First-principles data

Formula, System, Method, Remark, Result
α-cristobalite SiO2(101) with a single-silanol density of 4.9 nm⁻², "reaction O-SiH2(NEt2)* + N2H4 → O-SiH2(NHNH2)* + HNEt2 (co-reactant's ligand exchange; following O-H* + SiH2(NEt2)2 → O-SiH2(NEt2)* + HNEt2; the grafted Si is bonded to one O of the surface), 1.63 nm² surface cell", transition-state theory on HSE06-D3(BJ)//r²SCAN+rVV10 with a ωB97M-V cluster correction, r2SCAN+rVV10 missed its lab check on barriers; a higher saddle may lie on the way; the products lie above the transition state, "log10 of the barrier-crossing rate in s⁻¹ per vacant site from the gas phase at 100 °C and 1 Torr -1.3; log10 of the barrier-crossing rate in s⁻¹ per vacant site from the gas phase at 200 °C and 1 Torr -1.1; log10 of the barrier-crossing rate in s⁻¹ per vacant site from the gas phase at 300 °C and 1 Torr -0.9; log10 of the barrier-crossing rate in s⁻¹ per vacant site from the gas phase at 400 °C and 1 Torr -0.8; log10 surface reaction rate constant (s⁻¹, from the adsorbed state, 100 °C) -0.1; log10 surface reaction rate constant (s⁻¹, from the adsorbed state, 200 °C) 2.3"
clean GaAs(110) (ε∥ = +3.0%), "reaction PH3(g) → PH2* + H* (dissociative adsorption; PH2 goes to the Ga atom and H to the As atom) at two bonded surface atoms (bare Ga and bare As), surface cell area 1.44 nm²", transition-state theory on RPBE//r²SCAN+rVV10, r2SCAN+rVV10 missed its lab check on barriers, "log10 r (r in s⁻¹ per free site), from the gas phase at 1 Torr and 400 °C -5.4; log10 r (r in s⁻¹ per free site), from the gas phase at 1 Torr and 550 °C -4.0; log10 r (r in s⁻¹ per free site), from the gas phase at 1 Torr and 700 °C -2.9"
Ge(111) covered by 1 ML F (one per top Ge atom), "etch step Cl2(g) → Cl (on its neighbour Ge) + Cl (on the site's own Ge), with the surface's Ge-Ge (the named bond) parted (the first reaction of Cl2 near the Ge-Ge back bond of (*Ge)2GeF2; once the site has reacted with 1 F2), surface unit cell of 1.25 nm²", transition-state theory on r²SCAN+rVV10, this method missed its lab check on barriers; an adsorbed atom starts beneath the surface; another bond may react more easily, "log10 r (r in s⁻¹ per free site) from the gas phase at 1 Torr, 25 °C -5.2; log10 r (r in s⁻¹ per free site) from the gas phase at 1 Torr, 250 °C -1.9; log10 r (r in s⁻¹ per free site) from the gas phase at 1 Torr, 600 °C 0.0; log10 k_ads→TS (s⁻¹) at 25 °C, adsorbed state as reactant 1.0; log10 k_ads→TS (s⁻¹) at 250 °C, adsorbed state as reactant 5.8; log10 k_ads→TS (s⁻¹) at 600 °C, adsorbed state as reactant 8.3"